We ran transition-state theory on optB88-vdW//r2SCAN+rVV10 on the reaction HfCp(NMe2)3 → C11H22HfN3* + H* (by C-H scission; HfCp(NMe2)3 = (cyclopentadienyl)tris(dimethylamido)hafnium) at a full inhibitor layer of 1,3-dimethylimidazol-2-ylidene (bound by IMe → C5H7N2* + ½ H2; 3.4 per nm²) on bare W(110) (1.48 nm² cell, gas at 10 Pa) (remark: not checked against measurements; a product has no bond to the surface, and might desorb; an unconfirmed saddle; with estimated vibrations) and found that its log10 of the rate constant of the reverse reaction in s⁻¹ at 250 °C is 3.0.
We ran transition-state theory on optB88-vdW//r2SCAN+rVV10 on the reaction MoCl5 → MoCl4* + Cl* at a full inhibitor layer of trimethoxy(propyl)silane (bound by Si(nPr)(OMe)3 + H* → SiC5H13O2* + CH4O; 2.3 per nm²) on hydroxylated (1̄11) surface of monoclinic ZrO₂, with 4.5 bridging OH groups per nm² (A = 1.33 nm², P = 10 Pa) (remark: not checked against measurements; a higher saddle may lie on the way; a surface atom is drawn up, over an unknown barrier; from a constrained structure, not a true saddle; other bonds change too; with estimated vibrations) and found that its log10 of the rate constant of the reverse reaction in s⁻¹ at 400 °C is -5.1.
We ran transition-state theory on rev-vdW-DF2//r2SCAN+rVV10 on the reaction MoCl5 → MoCl4* + Cl* at a full inhibitor layer of 3-hexyne (bound by hexyne → C6H9* + ½ H2; 2.7 per nm²) on bare Cu(111) slab (A = 1.48 nm², P = 10 Pa) (remark: not checked against measurements; from a constrained structure, not a true saddle; the inhibitors move aside, over an unknown barrier; with estimated vibrations) and found that its log10 of the rate constant of the reverse reaction in s⁻¹ at 400 °C is 12.1 and its log10 of the one-way (forward) rate per site in s⁻¹ at 400 °C, with no reverse reaction is 4.1.
When the reaction Mo(cht)(CO)3 → Mo(cht)(CO)2* + CO* (Mo(cht)(CO)3 = tricarbonyl(cycloheptatriene)molybdenum) at a full inhibitor layer of 3-hexyne (bound by hexyne → C6H9* + ½ H2; 3.3 per nm²), less one molecule per cell, on bare Mo(110) slab (A = 1.54 nm², P = 10 Pa) is calculated with transition-state theory on rev-vdW-DF2//r2SCAN+rVV10 (remark: not checked against measurements; a spectator ligand has slipped on or left its metal; from a constrained structure, not a true saddle; with estimated vibrations), the log10 of the rate constant of the reverse reaction in s⁻¹ at 250 °C is 6.6 and the decadic logarithm of the reaction probability per incident molecule at 250 °C is 0.0.
We ran transition-state theory on r2SCAN+rVV10 on the reaction O-H* + TiCl4 → O-TiCl3* + HCl on Cu₂O(100) surface bearing 5.6 bridging OH groups per nm², representing the native oxide of copper (A = 1.43 nm², P = 10 Pa) (remark: this method missed its lab check on sticking probabilities; other bonds change too; with estimated vibrations) and found that its log10 of the rate constant of the reverse reaction in s⁻¹ at 250 °C is 5.4.
We ran transition-state theory on HSE06-D3(BJ)//r2SCAN+rVV10 on the reaction [C5H8O2]H* + RuO4 → [C5H8O2]ORuO2(OH)* at a full inhibitor layer of pivalic acid (bound by tBuCOOH + NH2* → C5H9O2* + NH3; 3.4 per nm²) on a-Si₃N₄ slab terminated by NH₂ (4.3 nm⁻²) and NH (4.3 nm⁻²) (A = 1.16 nm², P = 10 Pa) (remark: not checked against measurements; an unconfirmed saddle; its edge-sharing tetrahedra may be unusually reactive; one patch of a glass that a learned potential made; the slab has a lower form; with estimated vibrations) and found that its log10 of the rate constant of the reverse reaction in s⁻¹ at 250 °C is -11.6 and its decadic logarithm of the reaction probability per incident molecule at 250 °C is -11.2.
When the reaction HfCl4 → HfCl3* + Cl* at a full inhibitor layer of HCOOH (bound by HCOOH + OH* → CHO2* + H2O; 6.7 per nm²), less one molecule per cell, on a-HfO₂ (6.7 OH/nm²) (A = 1.19 nm², P = 10 Pa) is calculated with transition-state theory on HSE06-D3(BJ)//r2SCAN+rVV10 (remark: not checked against measurements; from a constrained structure, not a true saddle; one patch of a glass that a learned potential made; other bonds change too; with estimated vibrations), the log10 of the rate constant of the reverse reaction in s⁻¹ at 250 °C is -0.7.
We ran transition-state theory on rev-vdW-DF2//r2SCAN+rVV10 on the reaction O-H* + MoCl5 → O-MoCl4* + HCl at a full inhibitor layer of butyltrihydroxysilane (bound by Si(nBu)(OH)3 + OH* → SiC4H11O3* + H2O; 3.6 per nm²), less one molecule per cell, on amorphous Al2O3 with 7.2 OH per nm² (1.11 nm² cell, gas at 10 Pa) (remark: not checked against measurements; a product has no bond to the surface, and might desorb; an unconfirmed saddle; one patch of a glass that a learned potential made; the reference layer relaxed to a lower form; the slab has a lower form; with estimated vibrations) and found that its log10 of the rate constant of the reverse reaction in s⁻¹ at 400 °C is 12.0.
We ran transition-state theory on HSE06-D3(BJ)//r2SCAN+rVV10 on the reaction O-H* + Hf(OtBu)4 → O-Hf(OtBu)3* + tBuOH (Hf(OtBu)4 = tetrakis(tert-butoxo)hafnium) at a full inhibitor layer of bis(dimethylamino)dimethylsilane (bound by SiMe2(NMe2)2 + H* → SiC4H12N* + C2H7N; 2.1 per nm²), less one molecule per cell, on amorphous SiO2 with 4.1 OH per nm² (1.45 nm² cell, gas at 10 Pa) (remark: not checked against measurements; one patch of a glass that a learned potential made; the reference layer relaxed to a lower form; the slab has a lower form; with estimated vibrations) and found that its log10 of the rate constant of the reverse reaction in s⁻¹ at 250 °C is 9.4 and its decadic logarithm of the reaction probability per incident molecule at 250 °C is -5.1.
When the reaction RuO4 → RuO3* + O* at a full inhibitor layer of 1,3-dimethylimidazol-2-ylidene (bound by IMe → C5H7N2* + ½ H2; 3.4 per nm²), less one molecule per cell, on bare TiN(100) (1.78 nm² cell, gas at 10 Pa) is calculated with transition-state theory on r2SCAN+rVV10 (remark: not checked against measurements; from a constrained structure, not a true saddle; its electronic state is in doubt; other bonds change too; with estimated vibrations), the log10 of the rate constant of the reverse reaction in s⁻¹ at 250 °C is 1.9 and the decadic logarithm of the reaction probability per incident molecule at 250 °C is 0.0.
We ran transition-state theory on optB88-vdW//r2SCAN+rVV10 on the reaction [C2H3O2]* + MoO2Cl2 → Cl* + [C2H3O2]MoO2Cl* at a full inhibitor layer of acetic acid (bound by AcOH → C2H3O2* + ½ H2; 7.6 per nm²), less one molecule per cell, on bare Ru(0001) (1.57 nm² cell, gas at 10 Pa) (remark: not checked against measurements; from a constrained structure, not a true saddle; the top may be a constrained point on the way into the layer; with estimated vibrations) and found that its log10 of the rate constant of the reverse reaction in s⁻¹ at 400 °C is 10.8.
When the reaction H2 → H* + H* (on the surface's metal atoms) on bare tetragonal W2N(001), of the β-Mo2N type (A = 1.46 nm², P = 10 Pa) is calculated with transition-state theory on optB88-vdW//r2SCAN+rVV10 (remark: r2SCAN+rVV10 missed its lab check on barriers; its electronic state is in doubt; the slab has a lower form), the log10 of the rate constant of the reverse reaction in s⁻¹ at 250 °C is 8.1 and the decadic logarithm of the reaction probability per incident molecule at 250 °C is 0.0.